With hybrid DFT (HSE06), we obtain for Co substituting for Pd in Sc4Pd2AuIn in R-3m (1 in 8) (remark: doubtful) a net spin moment of the cell of 1.439 μB.
Calculations on tetragonal Ni4MnSi6 in #121 with DFT (r2SCAN) yield a density of states within about 0.4 eV of the Fermi level of 0.332 states/eV per atom, a spin polarisation near the Fermi level of -9.38 % and a largest spin moment on one atom of 3.960 μB.
Calculations on orthorhombic NiPd5GeSi2(010) in #38 (22.5 Å thick film) with r2SCAN+rVV10 yield a surface energy of 1.8 J/m2.
Calculations on Sn incorporated on the Ta sublattice (Sn_Ta) (4-fold site) in orthorhombic Ta5B2P in #69 (sublattice concentration 1/20) with PET-OMat-S (machine-learned potential) yield a substitution energy of 3.7 eV.
With PET-OMat-S (machine-learned potential), we obtain for monoclinic Ge2Si in #5 a formation energy of 0.2 eV/atom.
Calculations on the (001) surface of PbPo in Fm-3m (6.6 Å film) with TASK yield an electron affinity of 2.7 eV.
With DFT (PBEsol), we obtain for Ga incorporated on the Pb sublattice (Ga_Pb) (next to 1 S and 5 Te) in triclinic Pb6STe5 in #2 (sublattice concentration 1/12) a substitution energy of 0.7 eV.
With r2SCAN+rVV10, we obtain for a neutral Se-on-S antisite (site 1 of 2) in MnGa2S2Se2 in P1 (35-atom cell) a net spin moment of the cell of 25 μB and a largest spin moment on one atom of 4.399 μB.
Calculations on trigonal Cu4Ag5(10-10) in #157 (16.5 Å thick film) with hybrid DFT (HSE06) yield a work function of 4.1 eV.
With OFR2, we obtain for monoclinic BiNbZr3 in #12 (remark: doubtful: it includes the strain energy of another functional's geometry) a formation energy of -0.2 eV/atom.
With hybrid DFT (HSE06), we obtain for the (10-10) surface of Sc3RuCo2Sn3 in P-62m (6.4 Å film) a calculated band gap of 0.0 eV.
With BEEF-vdW, we obtain for a neutral Al vacancy in CoAl2 in P4/mmm (24-atom cell, Al-rich) a formation energy of 2.1 eV.
With DFT (PBEsol), we obtain for Fe incorporated on the Ir sublattice (Fe_Ir) in monoclinic Zn5Ag2Ir in #12 (sublattice concentration 1/4) (remark: doubtful) a net spin moment of the cell of 1.746 μB.
Calculations on orthorhombic BaCaCdAsBi in #36 with DFT (PBEsol) yield a calculated smallest direct gap of 0.236 eV.
With DFT (PBEsol), we obtain for a (001) film of Rh2B (about 8 Å thick, with Au for the outermost Rh) a work function of 5.2 eV.
With DFT (LDA), we obtain for tetragonal Al7Au16Ge in #123 (far configuration) a density of states within about 0.4 eV of the Fermi level of 0.251 states/eV per atom.
With DFT (PBEsol), we obtain for Al incorporated on the Sn sublattice (Al_Sn) in trigonal Sn2In4Au3 in #164 (sublattice concentration 1/8) a density of states within about 0.4 eV of the Fermi level of 0.339 states/eV per atom.
With hybrid DFT (HSE06), we obtain for a neutral Ga-on-Sb antisite defect (Ga_Sb) (site 1 of 2) in monoclinic Ga8N3P3Sb2 in #6 (supercell size: 32 atoms) a calculated gap between filled and empty levels of 0.000 eV.
With EAM (force field), we obtain for TaW2Mo4 in Cm (remark: without LO-TO splitting) a highest zone-center phonon frequency of 253 cm-1.
With hybrid DFT (HSE06), we obtain for the (110) surface of Ta5Pd in P4/mmm (4.6 Å film) a work function of 4.7 eV.
Calculations on the (10-10) surface of CaCuSn in P-62m (12.7 Å film) with DFT (r2SCAN) yield a work function of 3.0 eV.
Calculations on P incorporated on the C sublattice (P_C) (5-fold site) in monoclinic Mg2C3 in #12 (sublattice concentration 1/24) with DFT (LDA) (remark: doubtful: it includes the strain energy of another functional's geometry) yield a substitution energy of 0.8 eV.
With HISS, we obtain for rhombohedral Sr2AsCl in #166 a mean electron effective mass of 0.32 m_e.
Calculations on tetragonal W3V2Ta in #123 with DFT (PBEsol) yield a bulk modulus of 261 GPa.
With DFT (PBEsol), we obtain for orthorhombic BiSbV2O8 in #30 a formation energy of -1.9 eV/atom.
With DFT (r2SCAN), we obtain for Hf substituting for Y in Y2Sc5InN8 in C2/m (1 in 6) a lattice constant a of 10.80 Å, a lattice constant b of 3.266 Å, a lattice constant c of 11.27 Å, a mean distance from the doped site to its 6 nearest neighbours of 2.246 Å and a change in volume per atom of -1.173 %.
With DFT (LDA), we obtain for L12 Co3V a density of states within about 0.4 eV of the Fermi level of 0.991 states/eV per atom.
Calculations on a neutral C-on-Ga antisite defect (C_Ga) in tetragonal Ga2Fe2YC in #123 (supercell size: 24 atoms) with DFT (LDA) yield a density of states within about 0.4 eV of the Fermi level of 0.748 states/eV per atom, a spin polarisation near the Fermi level of 11.95 %, a net spin moment of the cell of 2.324 μB and a largest spin moment on one atom of 0.557 μB.
With DFT (r2SCAN), we obtain for a neutral Fe-on-V antisite (site 1 of 2) in V2FeGa in Ama2 (32-atom cell, from the pure elements) a formation energy of 1.0 eV.
With DFT (r2SCAN), we obtain for Pb incorporated on the Al sublattice (Pb_Al) (site 2 of 2) in tetragonal Al2SrTe4 in #125 (sublattice concentration 1/8) a lattice constant a of 8.414 Å, a lattice constant c of 6.901 Å, a mean distance from the doped site to its 4 nearest neighbours of 2.968 Å and a change in volume per atom of 3.124 %.
Calculations on a neutral Te-on-S antisite defect (Te_S) (site 1 of 4) in trigonal SnHfS2Te2 in #156 (supercell size: 36 atoms) with HSE06+D3(BJ) yield a density of states within about 0.4 eV of the Fermi level of 0.246 states/eV per atom.
With DFT (PBEsol), we obtain for ZnCu3O4 in Pm-3m a volume of 9 Å³/atom.